barium metavanadate [#12] was studied in r2SCAN+rVV10, where its volumetric mass density equals 4.61 g cm⁻³ and its cohesive energy of the solid equals 6.05 eV/atom.
TiV4B4P3 [Amm2] was studied in r2SCAN+rVV10, where its volumetric mass density equals 5.05 g cm⁻³, its energy relative to the most stable decomposition products equals 116 meV/atom, its cohesive energy of the solid equals 5.87 eV/atom and its electronic density of states at the Fermi level N(EF) equals 0.35 per eV per atom.